Simulation summary

trigonal AlIn5P4Sb2 (P3m1, no. 156); PBEsol+D3(BJ); theoretical energy of the lowest unoccupied state relative to the highest occupied state 0.000 eV
tetragonal copper zinc tin selenide (Cu2ZnSnSe4) (I-42m, no. 121); HSEsol; theoretical energy of the lowest unoccupied state relative to the highest occupied state 0.544 eV